- TiNb6C2N5 in Imm2: TM mean density of states in a window of roughly ±0.4 eV centred on E_F 0.438 states/eV per atom
- Bi2Ni8P in Immm, #71: PBEsol mean density of states in a window of roughly ±0.4 eV centred on E_F 0.860 states/eV per atom, shear modulus (VRH average) 32.34 GPa, Hill-averaged Young's modulus 90.67 GPa, Poisson's ratio (Hill) 0.402, polycrystalline longitudinal elastic wave velocity v_l 4.331 km/s, polycrystalline transverse sound velocity 1.756 km/s
- Zr3CoSi3 in C2/m: PBEsol mean density of states in a window of roughly ±0.4 eV centred on E_F 0.547 states/eV per atom
- GaInAg2Pt4 in P4/mmm, #123: r2SCAN mean density of states in a window of roughly ±0.4 eV centred on E_F 0.271 states/eV per atom
- Co6TaHfSc4 in I4/mmm, #139: AM05 mean density of states in a window of roughly ±0.4 eV centred on E_F 0.789 states/eV per atom, spin polarisation of the electronic states near the Fermi level 6.03 %, maximum site-projected spin moment 0.588 Bohr magnetons
- Al2CuNiIr2 in P4mm, #99, -3.6% strain applied along the [110] axis: LDA mean density of states in a window of roughly ±0.4 eV centred on E_F 0.558 states/eV per atom
- Ni3PdGe2 in P3m1, #156: PBEsol mean density of states in a window of roughly ±0.4 eV centred on E_F 0.529 states/eV per atom
- In6NSb2PAs2 in Cm, #8, (001) in-plane biaxial strain of +2.4%: PBEsol mean density of states in a window of roughly ±0.4 eV centred on E_F 0.151 states/eV per atom, E_strain 7.237 meV per atom, average in-plane stress (tensile positive) 1.740 GPa